Calculated properties

Within r2SCAN, BaMoN2 (space group P4/nmm) is found to have a density of 6.56 g/cm³, an energy above competing phases of 243 meV/atom, a cohesive energy of 4.98 eV/atom and a states at Fermi level of 0.52 per eV per atom.

NaAlF₄ (space group R3̄m) was studied in r2SCAN, where its density equals 2.60 g/cm³ and its cohesive energy equals 4.92 eV/atom.

Within r2SCAN, ilmenite-type MgGeO₃ is found to have a density of 4.96 g/cm³, an energy above competing phases of 9 meV/atom and a cohesive energy of 5.16 eV/atom. Measurements on it find a density of 4.97 g/cm³ (ilmenite).

Within r2SCAN, Li₂Sr₃Hf₈N₁₂ (space group R3̄m) is found to have a density of 9.99 g/cm³, an energy above competing phases of 27 meV/atom, a cohesive energy of 6.33 eV/atom and a states at Fermi level of 0.19 per eV per atom.

Within r2SCAN, K₂Au (space group Pnma) is found to have a density of 4.00 g/cm³, an energy above competing phases of 49 meV/atom, a cohesive energy of 1.90 eV/atom and a states at Fermi level of 0.76 per eV per atom.

Within r2SCAN, Rb₃TaO₄ (space group Cm) is found to have a density of 4.31 g/cm³ and an energy above competing phases of 46 meV/atom.

Within r2SCAN, LaAl₂Ge₂ (space group P3̄m1) is found to have a density of 4.99 g/cm³, an energy above competing phases of -33 meV/atom, a cohesive energy of 4.32 eV/atom and a states at Fermi level of 0.35 per eV per atom.

LiCuZrS₃ (space group Cmcm) was studied in r2SCAN, where its density equals 3.90 g/cm³, its energy above competing phases equals 22 meV/atom and its cohesive energy equals 4.70 eV/atom.

Within PBEsol, Lu₂YS₄ (space group Cmmm) is found to have a density of 6.21 g/cm³ and a states at Fermi level of 0.22 per eV per atom.

GdCo2B2 (space group I4/mmm) was studied in r2SCAN, where its density equals 8.21 g/cm³, its energy above competing phases equals -65 meV/atom, its cohesive energy equals 5.66 eV/atom and its states at Fermi level equals 0.33 per eV per atom.

orthorhombic LiInSe₂ was studied in r2SCAN, where its density equals 4.39 g/cm³, its energy above competing phases equals -72 meV/atom and its cohesive energy equals 3.31 eV/atom. When LiInSe2 (Pna21) is measured, the density is 4.47 g/cm³ (orthorhombic).

KSnBr₂F (space group P2₁) was studied in r2SCAN, where its density equals 3.53 g/cm³, its energy above competing phases equals 67 meV/atom and its cohesive energy equals 3.26 eV/atom.

PbSnCl₄ (space group P2₁/m) was studied in r²SCAN+rVV10, where its density equals 5.01 g/cm³, its energy above competing phases equals 4 meV/atom and its cohesive energy equals 3.31 eV/atom.

Within r2SCAN, NaAlSe₂ (space group I4̄2d) is found to have a density of 3.30 g/cm³, an energy above competing phases of -61 meV/atom and a cohesive energy of 3.66 eV/atom.

PtGa (space group Pnma) was studied in PBEsol, where its density equals 13.59 g/cm³ and its states at Fermi level equals 0.33 per eV per atom.

Within PBEsol, CaGeN2 (space group I-42d) is found to have a density of 4.49 g/cm³.

NbOClF (space group C2) was studied in r²SCAN+rVV10, where its density equals 3.96 g/cm³, its energy above competing phases equals 53 meV/atom and its cohesive energy equals 5.55 eV/atom.

Within PBEsol, Cs₇AuC₅₈ (space group P2/m) is found to have a density of 3.26 g/cm³ and a states at Fermi level of 0.27 per eV per atom.

Within r2SCAN, LaAl (space group Pm3̄m) is found to have a density of 4.97 g/cm³, a cohesive energy of 4.14 eV/atom and a states at Fermi level of 0.275 per eV per atom. Experimentally, LaAl (Cmcm) has a density of 5.145 g/cm³ (X-ray density).

Within r2SCAN, SrZnSb₂ (space group P4/nmm) is found to have a density of 5.88 g/cm³, an energy above competing phases of -2 meV/atom, a cohesive energy of 2.77 eV/atom and a states at Fermi level of 0.13 per eV per atom.

CaSn4 (space group I4/m) was studied in r2SCAN, where its density equals 6.19 g/cm³, its energy above competing phases equals 142 meV/atom, its cohesive energy equals 3.21 eV/atom and its states at Fermi level equals 0.44 per eV per atom.

CsTaB₂O₆ (space group Cm) was studied in r2SCAN, where its density equals 4.89 g/cm³ and its cohesive energy equals 6.60 eV/atom.

Within r2SCAN, KGaAs (space group P4/nmm) is found to have a density of 3.75 g/cm³, an energy above competing phases of 127 meV/atom, a cohesive energy of 2.62 eV/atom and a states at Fermi level of 0.22 per eV per atom.

Within PBEsol, Tc₃Pt₄B₂ (space group R3̄m) is found to have a density of 15.87 g/cm³ and a states at Fermi level of 1.03 per eV per atom.

Y₈C₃I₉ (space group C2/m) was studied in LDA, where its density equals 5.87 g/cm³ and its states at Fermi level equals 0.25 per eV per atom.

Within PBEsol, ZrCu₂Zn (space group Fm3̄m) is found to have a density of 8.21 g/cm³ and a states at Fermi level of 0.32 per eV per atom.

Within r2SCAN, NaIn₂ (space group P6₃/mmc) is found to have a density of 5.28 g/cm³, a cohesive energy of 2.19 eV/atom and a states at Fermi level of 0.352 per eV per atom.

Within r2SCAN, TiNiP (space group Pnma) is found to have a density of 6.19 g/cm³, a cohesive energy of 5.37 eV/atom and a states at Fermi level of 0.625 per eV per atom.

Within r²SCAN+rVV10, LaLuSe₃ (space group Cmcm) is found to have a density of 6.94 g/cm³, an energy above competing phases of -10 meV/atom and a cohesive energy of 5.63 eV/atom.

Within PBE, Nb₂B₂C (space group R3̄m) is found to have a density of 7.23 g/cm³, an energy above competing phases of 27 meV/atom, a cohesive energy of 7.51 eV/atom and a states at Fermi level of 0.39 per eV per atom.

Within r2SCAN, AuSb₄ (space group R3̄m) is found to have a density of 8.25 g/cm³, an energy above competing phases of 32 meV/atom, a cohesive energy of 2.72 eV/atom and a states at Fermi level of 0.33 per eV per atom.

Within r²SCAN+rVV10, CsAuO (space group I4/mmm) is found to have a density of 7.35 g/cm³, an energy above competing phases of -48 meV/atom and a cohesive energy of 3.43 eV/atom. When CsAuO (tetragonal, KAgO type, I-4) is measured, the density is 7.26 g/cm³ (directly measured density).